Calculated properties

1. indium manganite in P6$_{3}$/mmc: PBEsol+DMFT at 600 K magnetic-ion share of the DOS at whichever edge of that gap has the smaller share 67 %
2. VAgCl$_{3}$ in P6$_{3}$/mmc, double counting: following, kelvin: 600: PBEsol+DMFT at 600 K magnetic-ion share of the DOS at whichever edge of that gap has the smaller share 2 %
3. MgMnVTe3 in P-6m2, double counting: following, kelvin: 600: PBEsol+DMFT at 600 K magnetic-ion share of the DOS at whichever edge of that gap has the smaller share 22 %
4. MnRb$_{2}$Cl$_{5}$ in P4/nmm, double counting: following, kelvin: 600: PBEsol+DMFT at 600 K magnetic-ion share of the DOS at whichever edge of that gap has the smaller share 41 %
5. FeMgNa$_{2}$O$_{4}$ in P2/c, double counting: following, kelvin: 600: PBEsol+DMFT at 600 K magnetic-ion share of the DOS at whichever edge of that gap has the smaller share 42 %
6. Sr2MnCrO6 in Fm-3m, double counting: following, kelvin: 600: PBEsol+DMFT at 600 K magnetic-ion share of the DOS at whichever edge of that gap has the smaller share 0.0 %
7. LiTiP2Se6 in C2, double counting: following, kelvin: 600: PBEsol+DMFT at 600 K magnetic-ion share of the DOS at whichever edge of that gap has the smaller share 0.0 %
8. Sr2CrRuO6 in I4/m, double counting: following, kelvin: 600: PBEsol+DMFT at 600 K magnetic-ion share of the DOS at whichever edge of that gap has the smaller share 47 %